Computed values

1. amorphous In-Ga oxide (In:Ga = 1:2), H atom (neighbours In at 1.80 Å (which has 5 O), In at 2.11 Å (6 O); nearest O at 2.49 and 2.52 Å) at an O vacancy with one H 2.3 Å away (charge -1; as H on metal; the missing O was bonded to 1 In and 3 Ga; the metals nearest to the vacant site are Ga at 1.6 Å, Ga at 1.7 Å, Ga at 2.3 Å, In at 2.7 Å and Ga at 3.3 Å): HSE06 on r2SCAN geometries (remark: such values missed their lab check, which had only other elements; a learned potential made the glass; metals trap two of the electrons, and in HSE06 such forms are almost never as stable as charge +1) ²H quadrupole coupling C_Q (eQV_zz/h) 0.048 MHz, asymmetry parameter of the nuclear quadrupole interaction 0.42
2. monoclinic gallia, (Ge_Ga–Zn_Ga) defect complex, in its lowest form at each charge: DFT-HSE06 (remark: not checked against measurements) Ω_rel at q = 0 1.6 Å3, formation energy sensitivity to equibiaxial tensile strain in the (001) plane for the defect with charge 0, ∂E_form/∂ε -27 meV/%, formation energy change per unit tensile strain under [100] uniaxial stress, defect charge 0 -8 meV/%
3. an extra Sb atom in amorphous La2O3, charge 0, mean over cells' lowest sites: DFT-r2SCAN (remark: not checked against measurements; a learned potential made the glass; the glass settled further in some cells) heat of solution relative to bulk Sb 0.75 eV, solution energy relative to an isolated Sb atom -1.79 eV
4. reactant complex (RC) of the protolysis GaF3(g) + CH3CH2OH(g) → Ga(CH3CH2O)F2(g) + HF(g), singlet: ωB97M-V//ωB97X-D3(BJ) (remark: not checked against measurements) ΔH_298 with respect to the isolated reactants -128.3 kJ/mol
5. cubic diamond (carbon), (O_C–Sn_C) defect complex, charge +2, atom: O with 3 C at 1.61 to 1.63 Å and 1 Sn at 1.93 Å, part of the defect: r2SCAN ΔSCF (remark: such values missed their lab check; one k-point can split like atoms by about 0.3 eV; less sure, as charge may have moved towards the hole) O 1s core-level shift with respect to the oxygen interstitial in the 0 charge state 4.09 eV, final-state screening term in ΔEB(O 1s) relative to O_i(q = 0) -1.92 eV
6. gaseous YH(NMe2)2, name: bis(dimethylamido)hydridoyttrium: G0W0@ωB97X-D3(BJ)//ωB97X-D3(BJ) (remark: not checked against measurements) vertical ionization energy from occupied level 1 (counted from the HOMO, degenerate levels as one) 8.0 eV, vertical ionization energy from occupied level 2 (counted from the HOMO, degenerate levels as one) 8.3 eV, vertical ionization energy from occupied level 3 (counted from the HOMO, degenerate levels as one) 8.9 eV, vertical ionization energy from occupied level 4 (counted from the HOMO, degenerate levels as one) 10.6 eV, vertical ionization energy from occupied level 5 (counted from the HOMO, degenerate levels as one) 12.9 eV, vertical ionization energy from occupied level 6 (counted from the HOMO, degenerate levels as one) 13.7 eV
7. bare Rh(111), band of the Mo-F stretch of F bonded to Mo and Rh (the higher in wavenumber of 2 such; one mode per cell) at the reacting site after the step MoF6 → MoF5* + F*, 1.0 nm² cell: DFT-PBEsol (remark: not checked against measurements; the product may have lower forms) out-of-plane IR intensity per cell 19 km/mol
8. W(110)-(2×1) with 0.5 ML of O in threefold hollow sites, surface W atom (bonded to H, O and 10 W, and to Si of the adsorbate; 1.1 Å below the adsorbate-free surface's top heavy atom) beside the adsorbed product of the step SiH3(NiPr2) → SiH3* + NiPr2*, coverage 0.88 per nm²: PBEsol ΔSCF on r2SCAN+rVV10 geometries (remark: its lab check passed, but had no case like this; the product may have lower forms) W 4f7/2 core-level binding energy (CLBE, Fermi-level reference, aligned to one measured peak) 31.48 eV, binding energy offset of the tungsten 4f7/2 photoemission peak from the substrate's own peak 0.09 eV
9. NiSi2 [Fm-3m], Mo migration by the interstitial mechanism: optB86b-vdW on r2SCAN geometries (remark: not checked against measurements; a lower path may be missing) 3D migration barrier 5.11 eV, dissolution energy of Mo at the rate-limiting saddle point (reference: bulk molybdenum) 5.20 eV
10. InF3(01-12), ligand transfer F* + GeCl4 → Cl* + GeFCl3, which hands Cl to a top In atom (originally bonded to 6 F), 1.17 nm² cell: rev-vdW-DF2//r2SCAN+rVV10 (remark: not checked against measurements) energy of the most strongly bound state found relative to the separated reactants -0.76 eV, reaction energy from the most stable bound state found to the separated products 0.53 eV
11. gaseous La(NEtMe)2(OH), name: bis(ethylmethylamido)(hydroxo)lanthanum: ωB97X-D3(BJ) Hirshfeld charge q(La) 0.86 e, Hirshfeld charge on each ethylmethylamido ligand -0.25 e, net Hirshfeld charge of the hydroxide ligand -0.36 e
12. splitting of H2* into 2 H* on Al-terminated Al3Ta(110) with Ta precoverage of 15.8 per nm², 1.4 nm² cell: harmonic transition-state theory on r2SCAN+rVV10//rev-vdW-DF2 (remark: the same calculation in rev-vdW-DF2 missed its lab check on clean surfaces' barriers) log10 of the reverse rate coefficient in s⁻¹ per surface site at 300 °C, for unit coverages of the reacting species -4.6, log10 of the reactive uptake coefficient per gas-surface collision at T = 300 °C 0.0
13. amorphous In-Ga-Zn oxide (In:Ga:Zn = 1:2:1), O atom (bonded to 1 In, 1 Ga and 2 Zn; to 1 In, 1 Ga and 1 Zn without the defect; 2.88 Å from the defect) at an O vacancy with one H 3.3 Å away (charge -1; as H on metal; the missing O was bonded to 2 Ga and 1 Zn; the metals nearest to the vacant site are In at 1.5 Å, Ga at 1.8 Å, Zn at 2.1 Å, In at 3.2 Å and Ga at 3.3 Å): DFT-r2SCAN (remark: such values missed their lab check; a learned potential made the glass; metals trap two of the electrons, and in HSE06 such forms are almost never as stable as charge +1) ¹⁷O quadrupole coupling constant (C_Q) -2.49 MHz, asymmetry parameter of the nuclear quadrupole interaction 0.75
14. TiTaN2 [I41/amd], H trapped at a vacancy of Ti, H next to 1 N, host N displaced off the lattice sites: DFT-r2SCAN (remark: not checked against measurements; the real crystal is probably full of vacancies, unlike this ideal one) vacancy trapping energy of interstitial hydrogen neglecting zero-point energy (positive when trapping is favorable) 1.07 eV, binding energy Eb between the vacancy and the H interstitial (zero-point vibrations included, positive if binding is favourable) 1.01 eV
15. H3PO4-promoted aqueous-phase hydrolysis of the Si-Ge linkage in the SiH(OH)2-GeH3 cluster representing SiGe, 3 further explicit waters, etchant at 1 mol/L, associative path: r2SCAN-D4/SMD//B3LYP-D4 (remark: this method missed its lab check; in ωB97M-V/SMD it lies below a neighboring minimum, so is no barrier from that side) free energy of TS1 (Si–O formation with H transfer) relative to the isolated reactants at 25 °C 62.5 kJ/mol, ΔG‡ for H transfer via TS3 measured from the separated reactants at 25 °C 41.9 kJ/mol
16. carbon at a Σ3 (112)[1-10] symmetrical tilt grain boundary in face-centered cubic iridium, interstitial, 5.52 solute atoms per nm²: PBEsol with spin–orbit coupling + Landauer transport (remark: the same calculation in r2SCAN missed its lab check on pure metals' clean boundaries; the solute changed the boundary's structure; may not be converged) excess specific resistance relative to the clean boundary 0.053 fΩ m², specific resistance (resistance × area) 0.655 fΩ m², mean reflection coefficient for electrons 55.5 %, Landauer–Büttiker conductance per unit area 0.8471 ×10¹⁵ S/m²